{"formula": "a-SiO2 with 1.4 free OH/nm²", "case": "one impact of a neutral 25 eV Ar atom, incident along the normal, on a line that passes 1.52 Å from O 3.6 Å below the top and 1.12 Å from O 6.3 Å below the top, slab at 0 K", "xc": "r²SCAN molecular dynamics", "remark": "the total energy wasn't well conserved; one trajectory, not a mean; a learned potential made the glass", "kinetic energy of the remaining atoms at the end of the simulation (577 fs) [eV]": 2.73, "ΔE_pot at end of run (577 fs) [eV]": 2.26, "dissipated energy E_diss from damping that mimics the surrounding solid (end of run, 577 fs) [eV]": 19.52}
{"formula": "bare W(100)", "case": "one impact of a neutral 8 eV He atom, incident along the normal, on a line that passes 0.93 Å from W at the top and 1.44 Å from W 1.5 Å below the top, slab at 0 K", "xc": "r²SCAN molecular dynamics", "remark": "one trajectory, not a mean", "kinetic energy of the remaining atoms at the end of the simulation (114 fs) [eV]": 0.12, "ΔE_pot at end of run (114 fs) [eV]": 0.23, "dissipated energy E_diss from damping that mimics the surrounding solid (end of run, 114 fs) [eV]": 0.03}
{"formula": "Si(100)-(2×1):Br with one Br per dimer Si atom", "case": "one impact of a neutral 25 eV Ar atom, incident along the normal, aimed at a point 0.1 Å from the highest atom, which is Br, on a line that passes 0.10 Å from Br 2.1 Å above the top and 0.70 Å from Si at the top, slab at 0 K", "xc": "r²SCAN molecular dynamics", "remark": "one trajectory, not a mean", "kinetic energy of the remaining atoms at the end of the simulation (474 fs) [eV]": 7.77, "ΔE_pot at end of run (474 fs) [eV]": 8.76, "dissipated energy E_diss from damping that mimics the surrounding solid (end of run, 474 fs) [eV]": 4.11}
{"formula": "uncovered Pt(111) substrate", "case": "one impact of a neutral 14.3 eV Xe atom, 45° off-normal incidence, aimed along a line 0.70 Å from one top-layer Pt atom and 1.57 Å from another, substrate temperature 0 K", "xc": "r²SCAN molecular dynamics", "remark": "one trajectory, not a mean", "kinetic energy of the remaining atoms at the end of the simulation (320 fs) [eV]": 2.53, "ΔE_pot at end of run (320 fs) [eV]": 3.78, "dissipated energy E_diss from damping that mimics the surrounding solid (end of run, 320 fs) [eV]": 2.57}